HfZrO4 (space group Pc), Al on Zr's site next to W on Hf's site, polar orthorhombic phase, Hf and Zr in alternate (001) planes, charge 0, spin 1/2, about C1 symmetry, nucleus: W with 7 O at 1.91 to 2.25 Å, part of the defect and with the most spin | PBEsol on HSE06 geometries (remark: transition-metal guests' couplings missed their lab check; the orbital term is left out, and may be large; the isotropic part lacks core polarization) | ¹⁸³W anisotropic HFCC (A∥ − A_iso)/2 -32.8 MHz
m-HfO2, silicon-tungsten pair (Si_Hf–W_Hf), charge +1, spin 1/2, about C1 symmetry, nucleus: W with 7 O at 1.91 to 2.22 Å, part of the defect and with the most spin | PBEsol on HSE06 geometries (remark: transition-metal guests' couplings missed their lab check; the orbital term is left out, and may be large; the isotropic part lacks core polarization) | ¹⁸³W anisotropic HFCC (A∥ − A_iso)/2 -33.0 MHz